Computed values

At the r²SCAN+rVV10 level, the etch step *MoOCl3 + *Cl → MoOCl4(g) (the Mo is an adatom, and takes Cl from the terrace) on Mo(110) whose terrace holds 5.4 Cl atoms per nm² (1.12 nm² cell) (remark: the saddle may be that of another motion) shows a Mo-Cl distance at the transition state (a bond that the reaction forms) of 2.81 Å, a Mo-Cl distance at the transition state (a bond that the reaction breaks, shortest of 3) of 2.43 Å, a Mo-Cl distance at the transition state (a bond that the reaction breaks, longest of 3) of 4.42 Å and a lower bound on the transition state's imaginary frequency of 22 cm-1.
At the CCSD(T)//ωB97X-D3(BJ) level, the Cl-loss channel forming WO2Cl⁻ in DEA to gaseous WO2Cl2 (remark: not checked against measurements; some of this molecule's thresholds have a large triples correction) shows a thermochemical threshold energy at 0 K of 1.95 eV.
At the ωB97X-D3(BJ) level, the addition channel of the gas-phase MoOCl4 + HCl reaction leading to Mo(OH)Cl5 shows a Hirshfeld charge on the Mo in the first reactant of 0.82 e, a H-Cl distance (reacting bond in the second reactant) of 1.28 Å and a H-Cl Mayer bond order (reacting bond in the second reactant) of 0.99.
According to r²SCAN, N transport along the Σ11 (113)/[1-10] symmetric tilt grain boundary in face-centred cubic Rh (remark: this method missed its lab check) has a migration barrier of the interstitial N (along [1-10]) of 0.93 eV and a migration barrier of the interstitial N (along [33-2]) of 0.98 eV.
According to r²SCAN, an H atom (neighbours In at 1.82 Å (which has 6 O), In at 2.22 Å (5 O); nearest O at 2.64 and 2.72 Å) at an O vacancy holding one H (charge +1; as H on metal; the missing O was bonded to 2 In and 1 Ga; nearest metals In at 2.0 Å, In at 2.1 Å, Ga at 2.8 Å, In at 3.1 Å and Ga at 3.2 Å) in In-Ga-O in the amorphous phase (In:Ga at. ratio 2:1) (remark: such values missed their lab check, which had only other elements; a learned potential made the glass; includes a lasting rearrangement of the glass) has a quadrupole coupling C_Q of ²H of 0.045 MHz and a field-gradient asymmetry η of 0.39.
At the rev-vdW-DF2 level, the Ni_Al defect in the topmost plane of the Al-terminated (110) surface of Al3Ta shows a height of Ni above the clean surface's top atoms of -0.24 Å, a displacement of Ni from the lattice site of 0.24 Å, a distance from Ni to the nearest Al of 2.36 Å, a distance from Ni to the nearest Ta of 2.77 Å, a Bader charge of Ni of -1.33 e and a largest displacement of a host atom of 0.17 Å.
At the transition-state theory on RPBE with PBEsol's prefactor level, a single Ir adatom at a B step (with a triangular microfacet) of Ru(0001) (remark: the same calculation in r2SCAN+rVV10 missed its lab check on barriers) shows a rate per path of hopping on the terrace (25 °C) of 510 s⁻¹, a rate per path of hopping on the terrace (100 °C) of 46000 s⁻¹, a rate per path of hopping on the terrace (250 °C) of 7.8e+06 s⁻¹ and a rate per path of hopping on the terrace (400 °C) of 1.3e+08 s⁻¹.
According to HISS, a H interstitial complexed with an O interstitial in quartz (silicon dioxide) (#154) (net spin 1 μB at charge 0 and 0 μB at charge -1, in a metastable form at charge 0) (remark: such values missed their lab check) has a vertical emission energy if radiative (electron capture at charge 0) of 2.46 eV, a vertical photoionization energy (electron release from charge -1) of 7.82 eV, a vertical emission energy if radiative (hole capture at charge -1) of 1.15 eV and a vertical photoionization energy (hole release from charge 0) of 6.51 eV.
According to HISS, a complex of chlorine with a Ge dangling bond (back-bonded to 2 Ge + 1 O) in the near-interface region of HfO2 on Ge(001) (0.3 Å into the Ge from interface 2, the lower (001) face of Ge against HfO2) (remark: one site in one model; shallow levels aren't counted; a lower structure may be missing) has a stable charge across the gap of Ge of 0.00 e.
At the r²SCAN level, an O atom (bonded to 3 Ga; 2.81 Å from the defect) (the lower in coupling of 2 such) at interstitial H (charge -1; as H on metal; nearest metals Ga at 1.6 Å, Ga at 2.2 Å, Ga at 2.5 Å, Ga at 2.6 Å and Ga at 3.2 Å) in amorphous Ga2O3 (remark: such values missed their lab check; a learned potential made the glass; usually not the lowest form at this charge; includes a lasting rearrangement of the glass) shows a quadrupole coupling C_Q of ¹⁷O of 5.56 MHz and a field-gradient asymmetry η of 0.46.
According to HSE06 on r²SCAN geometries, an O atom (bonded to 2 In and 2 Ga; 3.49 Å from the defect) at an O vacancy (charge 0; the missing O was bonded to 3 In; nearest metals In at 1.9 Å, In at 1.9 Å, In at 2.0 Å, Ga at 3.5 Å and In at 3.8 Å) in amorphous multicomponent oxide with In, Ga and Zn cations in a mole ratio of 3:1:1 (remark: such values missed their lab check; a learned potential made the glass) has a quadrupole coupling C_Q of ¹⁷O of 4.33 MHz.
According to optB88-vdW on rev-vdW-DF2 geometries, an ordered monolayer of the thiol C12H10S (R-SH → RS* + H*, R = biphenyl-4-yl, H* on a surface anion) on HfO2(001) (monoclinic, clean surface) (3.79 molecules per nm², 2 per cell) (remark: not checked against measurements) has a reaction energy per molecule (from the uncoated surface and the gas, negative if favourable) of -2.32 eV.